Q: What does PBEsol give for Zn2GeSiN4 (I-4, #82)?
A: The elastic constant C33 is 278.1 GPa, the elastic constant C44 is 154.8 GPa, the Poisson's ratio (Hill average) is 0.267, the longitudinal speed of sound in a polycrystal is 7.826 km/s, the transverse speed of sound in a polycrystal is 4.411 km/s and the elastic Debye temperature is 662.3 K.

Q: What does BEEF-vdW give for TiZrHfSe6 (P312, #149)?
A: The elastic constant C33 is 14.08 GPa, the elastic constant C44 is 3.50 GPa and the Poisson's ratio (Hill average) is 0.222.